First-principles data

CsRbAgCl$_3$ (P2$_1$/m) by r2SCAN+rVV10 => shortest Ag–Cl bond length 2.52 Å, shortest Rb–Cl bond length 3.18 Å, shortest Cs–Cl bond length 3.36 Å
Y$_3$MoC$_3$ (Cmcm) by r2SCAN => shortest Mo–C bond length 1.95 Å, shortest Y–C bond length 2.48 Å
Ca$_2$NiPtZn (Imm2) by r2SCAN => shortest Ni–Zn bond length 2.46 Å, shortest Pt–Zn bond length 2.59 Å, shortest Ca–Ni bond length 2.97 Å
LaY$_2$Co$_4$Ga$_2$ (C2/m) by r2SCAN => d$_{NN}$(Co–Co) 2.36 Å, shortest Co–Ga bond length 2.45 Å, shortest La–Co bond length 2.68 Å, shortest Y–Co bond length 2.94 Å
La$_4$AuAsTe$_2$ (P2/m) by r2SCAN+rVV10 => shortest La–As bond length 3.05 Å, shortest La–Au bond length 3.07 Å, shortest La–Te bond length 3.23 Å
Ca$_2$Pt$_4$Ge$_3$Bi (P$\bar{4}$m2) by r2SCAN => shortest Pt–Ge bond length 2.40 Å, shortest Pt–Bi bond length 2.74 Å, shortest Ca–Pt bond length 3.30 Å
BaLaCuRuO6 (I-4) by r2SCAN+U => shortest Ru–O bond length 1.95 Å, shortest Cu–O bond length 1.99 Å, shortest La–O bond length 2.49 Å, shortest Ba–O bond length 2.73 Å
Cs$_2$NaRhH$_6$ (P$\bar{3}$m1) by r2SCAN => shortest Rh–H bond length 1.68 Å, shortest Na–H bond length 2.30 Å, shortest Cs–H bond length 3.10 Å
Ti$_3$Fe$_2$Zn$_3$ (P$\bar{6}$2m) by r2SCAN => shortest Ti–Fe bond length 2.50 Å, d$_{NN}$(Zn–Zn) 2.60 Å
Bi$_2$TeSCl$_2$ (P3m1) by r2SCAN+rVV10 => shortest Bi–S bond length 2.74 Å, shortest Bi–Cl bond length 2.94 Å, shortest Bi–Te bond length 2.99 Å
C7H3AgN2O2S (P21/c) by r2SCAN+rVV10 => shortest C–H bond length 1.08 Å, shortest C–O bond length 1.26 Å, d$_{NN}$(N–N) 1.28 Å, shortest C–N bond length 1.37 Å, d$_{NN}$(C–C) 1.38 Å, shortest N–S bond length 1.70 Å
Ti$_2$Pd$_5$Au (Pbam) by r2SCAN => shortest Ti–Pd bond length 2.71 Å, d$_{NN}$(Pd–Pd) 2.76 Å, shortest Pd–Au bond length 2.77 Å
LaRh$_2$GaP (P4/nmm) by r2SCAN => shortest Rh–P bond length 2.33 Å, shortest Rh–Ga bond length 2.57 Å, shortest La–Rh bond length 3.10 Å
Ni$_2$Pt$_5$Ge (Pbam) by r2SCAN => shortest Pt–Ge bond length 2.53 Å, shortest Ni–Pt bond length 2.61 Å
La$_8$CuSi$_2$ (C2/m) by r2SCAN => shortest La–Cu bond length 2.93 Å, shortest La–Si bond length 3.16 Å
Sr6NiAu2 (R-3) by r2SCAN => shortest Sr–Ni bond length 3.00 Å, shortest Sr–Au bond length 3.10 Å
Tl$_3$PuF$_7$ (Cm) by r2SCAN+U => shortest Pu–F bond length 2.18 Å, shortest Tl–F bond length 2.53 Å
CaAg2Si2 (P4/nmm) by r2SCAN => shortest Ag–Si bond length 2.46 Å, shortest Ca–Si bond length 3.20 Å
SrMg6Al2 (P4/mmm) by r2SCAN => d$_{NN}$(Al–Al) 2.62 Å, shortest Mg–Al bond length 2.83 Å, d$_{NN}$(Mg–Mg) 3.15 Å, shortest Sr–Al bond length 3.56 Å
NaTl$_2$NpS$_4$ (P2/m) by r2SCAN+rVV10 => shortest Np–S bond length 2.52 Å, shortest Na–S bond length 2.80 Å, shortest Tl–S bond length 3.07 Å
Cs2SrCaSb2 (P-4m2) by r2SCAN+rVV10 => shortest Ca–Sb bond length 3.24 Å, shortest Sr–Sb bond length 3.24 Å, shortest Cs–Sb bond length 3.86 Å
Y$_2$Rh$_5$Sb$_2$ (P4/mmm) by r2SCAN => shortest Rh–Sb bond length 2.50 Å, d$_{NN}$(Rh–Rh) 2.89 Å, shortest Y–Rh bond length 2.89 Å, shortest Y–Sb bond length 3.37 Å
Ca$_2$Pd$_3$ZnAl$_4$ (P$\bar{4}$m2) by r2SCAN => shortest Pd–Al bond length 2.48 Å, shortest Zn–Al bond length 2.53 Å, shortest Ca–Al bond length 3.27 Å
Na2SrThS4 (P2/m) by r2SCAN+rVV10 => shortest Th–S bond length 2.75 Å, shortest Na–S bond length 2.87 Å, shortest Sr–S bond length 2.94 Å